MoGeSi in Pmn21 was studied in DFT (LDA), where its lattice constant a equals 3.361 angstrom, its unit-cell edge length b equals 6.153 angstrom and its lattice constant c equals 8.416 angstrom.